crystal & case & theory & remark & enthalpy at 298 K relative to the separated reactants [kJ/mol] \\
\hline
reactant complex of the gas-phase abstraction Rh(Me-amd)(CO)2 + CH3 → Rh(CH3NC(CH2)NCH3)(CO)2 + CH4 & doublet; Me-amd: N,N'-dimethylacetamidinate & ωB97M-V//ωB97X-D3(BJ) & not checked against measurements & -6.2 \\
an intermediate of the gas-phase insertion HfI4 + GeH2 → Hf(GeH2I)I3 & singlet, with both the old and the new bonds, off the path & ωB97M-V//ωB97X-D3(BJ) & not checked against measurements & -132.9 \\
product complex of the gas-phase ligand exchange SiH3N(CH3)2 + Ga(CH3)3 → SiH2(CH3)(N(CH3)2) + GaH(CH3)2 & multiplicity = 1 & ωB97M-V//ωB97X-D3(BJ) & not checked against measurements & -96.0 \\
pre-reactive complex of the abstraction Ga(CH$_3$)$_3$ + Br → Ga(CH$_2$)(CH$_3$)$_2$ + HBr in the gas phase & S = 1/2 & PBE0-D3(BJ)//ωB97X-D3(BJ) & not checked against measurements & -119.7 \\
initial complex formed between RhCl3F3 and HCl in the gas phase before protolytic cleavage to RhCl4F2 and HF & quartet PES & PW6B95-D3(BJ)//ωB97X-D3(BJ) & not checked against measurements; a ground state's spin is unsure; a species has a lower, rearranged form & -66.6 \\
an intermediate of the gas-phase silylation Ir(cod)Cp + SiH4 → Ir(SiH3)(cod) + CpH & singlet, whose only reacting bonds are the old Ir-C and the new Ir-Si; cod: 1,5-cyclooctadiene & ωB97M-V//ωB97X-D3(BJ) & not checked against measurements & 51.9 \\
product complex of the gas-phase ligand exchange Ni(CH2CHCH2)Cp + Al(N(CH3)2)3 → Ni(N(CH3)2)Cp + Al(CH2CHCH2)(N(CH3)2)2 & multiplicity = 1 & r²SCAN-D4//ωB97X-D3(BJ) & not checked against measurements & -80.4 \\
pre-reactive complex in the gas-phase reaction of SnCl$_4$ with (CH$_3$)$_3$CNH$_2$ forming Sn((CH$_3$)$_3$CNH)Cl$_3$ and HCl & multiplicity = 1 & r²SCAN-D4//ωB97X-D3(BJ) & not checked against measurements & -67.5 \\
reactant complex of the gas-phase abstraction Ru(dmbd)(CO)3 + Br → Ru(CH3C(CH2)C(CH2)CH2)(CO)3 + HBr & doublet; dmbd: 2,3-dimethylbutadiene & PW6B95-D3(BJ)//ωB97X-D3(BJ) & not checked against measurements & -88.8 \\
pre-reactive complex for the protonolysis reaction Nb(CH$_3$)$_3$Cl$_2$ + HCOOH → Nb(HCOO)(CH$_3$)$_3$Cl + HCl in the gas phase & multiplicity = 1 & PW6B95-D3(BJ)//ωB97X-D3(BJ) & not checked against measurements & -29.3 \\
the reactant complex of the gas-phase protolysis Ta(OH)2Cl3 + H2O → Ta(OH)3Cl2 + HCl & singlet & PBE0-D3(BJ)//ωB97X-D3(BJ) & not checked against measurements & -69.6 \\
the reactant complex of the gas-phase protolysis YCl3 + (CH3)2NNH2 → Y(CH3N(CH3)NH)Cl2 + HCl & singlet & ωB97M-V//ωB97X-D3(BJ) & not checked against measurements & -175.7 \\
reactant complex of the gas-phase reaction MoO2(acac)2 + SiH(NH2)3 → MoH(O)2(acac) + Si(NH2)3(OC(CH3)(CHC(O)(CH3))) & singlet; second reactant: a molecular model of a hydride on nitride; surface modeled: silicon nitride; acac: acetylacetonate & ωB97M-V//ωB97X-D3(BJ) & not checked against measurements & -31.1 \\
pre-reactive complex for the protonolysis reaction In(CH$_3$)$_3$ + CH$_3$SH → In(CH$_3$S)(CH$_3$)$_2$ + CH$_4$ in the gas phase & multiplicity = 1 & PBE0-D3(BJ)//ωB97X-D3(BJ) & not checked against measurements & -42.1 \\
the reactant complex of the gas-phase ligand exchange MoH2(O)Cl2 + BH3 → MoH3(O)Cl + BH2Cl & singlet & PBE0-D3(BJ)//ωB97X-D3(BJ) & not checked against measurements & -79.3 \\
reactant complex of the gas-phase protolysis Ir(acac)(CO)2 + CH3CH(CH3)OH → Ir(CH3CH(CH3)O)(CO)2 + Hacac & singlet; Hacac: acetylacetone (enol), acac: acetylacetonate & PW6B95-D3(BJ)//ωB97X-D3(BJ) & not checked against measurements & -23.4 \\
product complex of the gas-phase ligand exchange SiH2I2 + Al(N(CH3)2)3 → SiH2IN(CH3)2 + Al(N(CH3)2)2I & multiplicity = 1 & ωB97M-V//ωB97X-D3(BJ) & not checked against measurements & -182.5 \\
product complex for the gas-phase ligand-exchange reaction TaF$_5$ + Ga(CH$_3$)$_3$ → Ta(CH$_3$)F$_4$ + Ga(CH$_3$)$_2$F & multiplicity = 1 & PBE0-D3(BJ)//ωB97X-D3(BJ) & not checked against measurements & -84.5 \\
reactant complex of the gas-phase oxidative addition Ru(chd)(CO)2 + PH3 → RuH(PH2)(chd)(CO)2 & singlet; chd: 1,3-cyclohexadiene & PBE0-D3(BJ)//ωB97X-D3(BJ) & not checked against measurements & -156.7 \\
intermediate of the gas-phase ligand exchange AlH(CH3CH(CH3)O)(CH3) + AlH3 → AlH2(CH3CH(CH3)O) + AlH2(CH3) & singlet spin state, old bonds retained alongside the new & r²SCAN-D4//ωB97X-D3(BJ) & not checked against measurements & -114.7 \\
intermediate of the gas-phase ligand exchange MoOCl3 + Al(N(CH3)2)3 → MoO(N(CH3)2)Cl2 + Al(N(CH3)2)2Cl & doublet, old and new bonds simultaneously present & PBE0-D3(BJ)//ωB97X-D3(BJ) & not checked against measurements & -196.4 \\
intermediate of the gas-phase ligand exchange Hf(N(CH3)2)3Cp + AlCl3 → Hf(N(CH3)2)2CpCl + Al(N(CH3)2)Cl2 & singlet, not on the pathway, new bonds present alongside those to be cleaved & PW6B95-D3(BJ)//ωB97X-D3(BJ) & not checked against measurements & -199.4 \\
reactant complex of the gas-phase oxidative addition RhCp + HBr → RhHCpBr & 2S+1 = 3 & r²SCAN-D4//ωB97X-D3(BJ) & not checked against measurements & -76.7 \\
an intermediate of the gas-phase oxygen transfer Ru(CO)3 + N2O → RuO(CO)3 + N2 & singlet, in which the incoming O or N is bound to a CO's carbon, off the path & PBE0-D3(BJ)//ωB97X-D3(BJ) & not checked against measurements & -342.3 \\